| Compound | Symmetry | Case | Functional | Remark | Result |
|---|---|---|---|---|---|
| clean monoclinic HfO2(-111) surface | - | F atom (in C5HF6O2; bonded to C, and to Hf of the surface) of reacted hexafluoroacetylacetone (enol) (split into C5HF6O2 (on Hf) and H (on O)), coverage 0.76 per nm² | PBEsol ΔSCF on r2SCAN+rVV10 geometries | its lab check passed, but had no case like this; other products may be lower | F 1s core-electron binding energy (CEBE) from the adsorbate-free substrate's vacuum level on a scale anchored to one measured line 693.64 eV |
| bare ruthenium(0001) | - | (benzene)(1,3-cyclohexadiene)ruthenium adsorbed on a full inhibitor layer of bis(dimethylamino)dimethylsilane (bound by SiMe2(NMe2)2 → SiC6H17N2* + ½ H2; 1.9 per nm²), less one molecule per cell,, 1.57 nm² cell | r2SCAN+rVV10 | - | minimum C(molecule)–Ru(surface) distance 2.14 Å; smallest adsorbate–substrate Ru–Ru separation 2.39 Å; precursor Ru height above the top non-hydrogen atom of the undisturbed layer -2.7 Å; total Bader charge of the adsorbed molecule -0.71 e |
| bare RuAl(110) | - | S atom (bonded to 2 Ru and Al of the surface) of adsorbed atomic S, coverage 1.00 per nm² | r2SCAN ΔSCF on r2SCAN+rVV10 geometries | its lab check passed, but had no case like this | S 2p3/2 binding energy (referenced to the Fermi level, calibrated to one measured line) 161.30 eV |
| 2H-WS2 (P63/mmc) with a substitutional Nb_W density of 3.7×10²⁰ cm⁻³ (2% of the W sublattice) | - | bulk layered crystal, periodic array of neutral dopants, at the undoped r2SCAN+rVV10 lattice, no spin-orbit coupling | r2SCAN on r2SCAN+rVV10 geometries | not checked against measurements | depth of the Fermi level below the VBM 0.249 eV; Fermi level position below the conduction band minimum 1.373 eV |
| gaseous MoMe3 | - | name: trimethylmolybdenum | ωB97M-V//ωB97X-D3(BJ) | - | E(cation//cation) − E(cation//neutral) -0.22 eV |
| gaseous WS3 | - | name: tungsten trisulfide | B2GP-PLYP-D3(BJ)//ωB97X-D3(BJ) | not checked against measurements; lacks the spin-orbit correction | vertical photodetachment energy of the anion 4.26 eV |
| Si–C bond cleavage by aqueous F⁻ in the low-k organosilicate cluster model Si(OH)F2-CH3 | - | 3 further explicit waters, etchant at 1 mol/L, associative path | ωB97M-V/C-PCM//B3LYP-D4 | this method missed its lab check | Gibbs free energy of association of the separated reactants into the reactant complex at 25 °C 17.8 kJ mol⁻¹; G(TS1) − G(separated reactants) for Si–F formation at 25 °C 25.1 kJ mol⁻¹; relative Gibbs energy of the intermediate adduct (25 °C, separated reactants taken as zero) 9.5 kJ mol⁻¹; Gibbs energy of the second transition state relative to the separated reactants (Si-O forms, Si-C breaks and H transfer, 25 °C) 143.3 kJ/mol; G(product complex) − G(separated reactants) at 25 °C -98.0 kJ mol⁻¹ |
| gaseous TaHF4⁻ | - | doublet, anion of: tetrafluorohydridotantalum | ωB97X-D3(BJ) | - | ZPE correction 0.366 eV; lowest harmonic vibrational frequency 52 cm-1; maximum harmonic wavenumber ν̃_max 1783 cm-1 |
| IGZO | P2/m, no. 10 | Zn_Ga, with its cations ordered, net spin 1 μB at charge 0 and 0 μB at charge -1 | DD-r2SCAN + one-dimensional multiphonon theory with HSE06 coupling | the carrier changes its orbital on the way; other routes probably dominate; such values missed their lab check badly, and real capture can be far faster | direct multiphonon-emission cross section for conduction-band electron capture at 300 K, q = 0 5.8e-22 cm² |
| α-cristobalite SiO2(101) with 4.9 single silanols per nm² | - | etch step (*O)2SiF2 + HBr(g) → (*O)SiBrF2 + *OH (HBr breaking the Si-O back bond; once the site has reacted with 1 HF), 1.63 nm² cell | HSE06-D3(BJ)//r2SCAN+rVV10 with a ωB97M-V cluster correction | r2SCAN+rVV10 missed its lab check on barriers | energy barrier from the adsorbed reactants to the transition state 1.64 eV; ΔE‡ measured from the separated reactants 1.21 eV; activation energy of the reverse reaction 0.93 eV |
| one Cu atom on free-standing monolayer 1H-MoS2 with two neighbouring empty S columns | - | - | r2SCAN+rVV10 | this method missed its lab check; a lower state that displaces an atom of the sheet isn't counted | E_sheet + E_free atom − E_sheet+atom at the most stable site 3.52 eV; most favourable site energy per Cu atom relative to bulk Cu 0.61 eV; energy of the most strongly bound site measured from the adatom state on the pristine sheet -1.74 eV |
| C2H5(ads) → CH3(ads) + CH2(ads) on Mo(321) | - | - | optB88-vdW//rev-vdW-DF2 | not checked against measurements | reaction energy for separately adsorbed reactants and products -0.18 eV |
| amorphous In-Ga-Zn oxide (In:Ga:Zn = 5:1:3) | - | In atom (with a share of the trapped electrons; neighbours O at 2.17, 2.23, 2.24 and 2.25 Å; nearest metal Zn at 2.64 Å; 3.34 Å from the defect) at interstitial H (charge -1; as a hydroxyl; nearest metals Zn at 2.4 Å, Zn at 2.5 Å, In at 2.5 Å, In at 2.9 Å and In at 3.3 Å) | HSE06 ΔSCF on r2SCAN geometries | not checked against measurements; a learned potential made the glass; it may ionize in a larger cell; metals trap two of the electrons, and in HSE06 such forms are almost never as stable as charge +1; includes a lasting rearrangement of the glass; without the cell's charged background, about 0.2 eV higher per unit of positive charge | In 3d chemical shift in binding energy, referenced to the average of all In sites in the defect-free film -0.44 eV |
| bixbyite In2O3 | Ia-3 | Cu on In's site, charge -1, spin 1/2, on the In site with 6 O at a mean 2.19 Å, about C2 symmetry, nucleus: In with 6 O at 2.13 to 2.27 Å, 3.41 Å from the atom with the most spin, mean of 2 alike | r2SCAN on HSE06 geometries | - | NQCC of ¹¹⁵In 146 MHz; spin-up minus spin-down electron count in the atom's Voronoi cell 0.000 electrons |
| gaseous Mo(SiCl3)Cl4 | - | - | ωB97X-D3(BJ) | - | total dipole moment 1.46 D |
| bcc Ta(110) / L12 Al3Sc(111) junction | - | listed from the bottom up, matched at 23:6 surface cells, strained by up to 1.9%, each crystal's close-packed rows turned from the last one's by 9° | LAK + Landauer transport | the same calculation in r2SCAN missed its lab check on sharp joins of pure metals; an idealized interface | areal resistance 1.49 fΩ m²; mean reflection coefficient for electrons arriving from the bottom Ta layer 77.1 %; averaged electron reflection probability from the overlying Al3Sc side 32.4 %; Landauer conductance per unit area 0.3671 ×10¹⁵ S/m² |
| Ta on W's site in free-standing monolayer WSe2 (2H) under 2% biaxial tension | - | - | rev-vdW-DF2 | such values missed their lab check | (0/−1) thermodynamic transition level above the valence band edge 0.43 eV; (0/−1) thermodynamic transition level below the conduction band edge 0.93 eV; defect level ε(0/-1) with respect to the vacuum level -4.97 eV |
| ZrO2, o-phase, Pbca, antipolar | - | clamped to the polar phase's (001) plane at +3% biaxial strain, in its own lowest orientation | r2SCAN+rVV10 | - | cell volume normalised by the number of cation sites 34.71 Å^3; mean in-plane stress (tensile positive) 10.9 GPa |
| gas-phase dissociative electron attachment e⁻ + MgHEt → MgH + C2H5⁻ | - | - | B2GP-PLYP-D3(BJ)//ωB97X-D3(BJ) | not checked against measurements | thermodynamic threshold (T = 0 K) 2.68 eV |
| gaseous GeBr4 | - | name: germanium tetrabromide | CCSD(T)//ωB97X-D3(BJ) | - | vertical IE 10.87 eV |
| reaction ReO2Br(g) → ReO2(g) + Br(g) | - | - | PBE0-D3(BJ)//ωB97X-D3(BJ) | not checked against measurements | dissociation energy at 0 K 4.07 eV |
| fully passivated Si(100)-2×1 with one OH on each dimer atom along one side of the row and one H on each along the other | - | gain peak (mostly the N-C stretch of CH3 bonded to N; the higher in wavenumber of 2 such) in the infrared difference spectrum (after less before, reacting groups only, field normal to the surface, 20 cm-1 line width) of the step O-H* + Hf(NEtMe)4 → O-Hf(NEtMe)3* + HNEtMe, 1.2 nm² cell | r2SCAN+rVV10 | not checked against measurements; this method's intensities are noisy on Si and Ge, and weak ones by twofold or more; the product may have lower forms | gain in integrated IR intensity per cell, taken as that of one line of matching height 24 km/mol |
| monoclinic (P21/c) HfO2 with La on 6.25% of the cation sites, Si on 3.12% of the cation sites and compensating vacancies on 1.56% of the O sites | - | stress-free, one quasi-random Hf29La2SiO63 cell | r2SCAN+rVV10 | - | one third of the trace of the static dielectric tensor at fixed strain 18.2; lowest eigenvalue of the clamped static dielectric tensor 15.2; middle eigenvalue of the static dielectric tensor at fixed strain 18.8; maximum principal static dielectric constant, strain-clamped 20.6 |
| LiTaO3 | R3c | LiNbO3-type structure, in tension along [10-1-1], other stresses relaxed | r²SCAN | - | transverse strain perpendicular to the loading direction and to [-12-10] at 1% tensile strain -0.3 %; transverse strain perpendicular to the loading direction and to [-12-10] at 2.5% tensile strain -0.6 %; transverse strain perpendicular to the loading direction and to [-12-10] at 5% tensile strain -1.1 %; transverse strain perpendicular to the loading direction and to [-12-10] at 6.2% tensile strain -1.3 %; transverse strain perpendicular to the loading direction and to [-12-10] at 7.5% tensile strain -1.5 %; transverse strain perpendicular to the loading direction and to [-12-10] at 8.8% tensile strain -1.7 % |
| amorphous multicomponent oxide with In, Ga and Zn cations in a mole ratio of 1:3:6 | - | Zn atom (bonded to 4 O; 3.70 Å from the defect) at interstitial H (charge -1; as a hydroxyl; nearest metals Zn at 2.4 Å, Zn at 2.5 Å, Zn at 2.6 Å, Ga at 2.6 Å and Zn at 3.0 Å) | r²SCAN | such values missed their lab check; a learned potential made the glass; metals trap two of the electrons, and in HSE06 such forms are almost never as stable as charge +1; includes a lasting rearrangement of the glass | ⁶⁷Zn NMR quadrupolar coupling parameter C_Q -13.9 MHz; EFG tensor asymmetry 0.55 |
| ion-pair production in the gas phase (e + SiHFClI → SiHFI⁺ + Cl⁻ + e) | - | - | CCSD(T)//ωB97X-D3(BJ) | not checked against measurements | thermodynamic threshold (T = 0 K) 8.91 eV |
| CH3C(CH3)N adsorbed on Al-terminated theta-CuAl2(001) | - | - | rev-vdW-DF2 | this method missed its lab check | reaction energy to form it from the gases CH4, NH3 and H2 1.47 eV |
| a-Ga-Zn-O (cation ratio Ga:Zn = 5:1) | - | O atom (bonded to 3 Ga; 3.75 Å from the defect) at an O vacancy holding one H (charge +1; as H on metal; the missing O was bonded to 2 Ga and 1 Zn; nearest metals Ga at 1.9 Å, Ga at 2.0 Å, Ga at 3.2 Å, Ga at 3.3 Å and Zn at 3.5 Å) | r²SCAN | not checked against measurements; a learned potential made the glass; without the cell's charged background, about 0.2 eV higher per unit of positive charge; with the core hole its sign may differ | initial-state O 1s core-level shift (CLS) from the mean O binding energy in the defect-free film 0.18 eV; initial-state oxygen 1s core-electron binding energy minus that of the same atom without the defect -0.25 eV |
| gaseous Si(CF3)⁻ | - | triplet, anion of: (trifluoromethyl)silicon | ωB97X-D3(BJ) | - | ZPE correction 0.349 eV; lowest harmonic vibrational frequency 239 cm-1; maximum harmonic wavenumber ν̃_max 1113 cm-1 |
| Al impurity in the coherent twin boundary (Σ3 [1-10](111) symmetric tilt) of FCC Ir | - | substituting for Ir, 1.3 solute atoms per nm² | LAK + Landauer transport | the same calculation in r2SCAN missed its lab check on pure metals' clean boundaries; may not be converged | RA_doped − RA_clean 0.112 fΩ m²; areal resistance 0.212 fΩ m²; mean electron reflection probability 28.2 %; Landauer conductance per unit area 1.334 ×10¹⁵ S/m² |
| Zn-Zr co-doped wurtzite GaN with 16.7% Zn and 16.7% Zr on the cation sites | - | (0001) film at +2% biaxial strain, one quasi-random Ga32Zn8Zr8N48 cell, single domain | LDA | not checked against measurements | elastic stiffness constant C11 276 GPa; elastic stiffness constant C12 122 GPa; elastic stiffness constant C13 111 GPa; elastic stiffness constant C33 234 GPa; elastic stiffness constant C44 81 GPa |
| bare TiN(100) against amorphous Al2O3 terminated by 7.2 OH per nm² | - | initial uptake of bis(tert-butylimido)bis(dimethylamido)molybdenum after the inhibitor pyridine (100 Pa; a full layer wherever it stays), precursor at 10 Pa | transition-state theory on rev-vdW-DF2//r2SCAN+rVV10 (no better than guessing on published processes) | this method missed its lab check on sticking probabilities; first steps on ideal surfaces, not a film's selectivity; one patch of a glass that a learned potential made; the slab has a lower form; this approach missed its lab check on selectivity; uptake on TiN(100) may be too low | log₁₀ of the uptake-rate ratio of TiN(100) to Al2O3 at 150 °C -54.7 |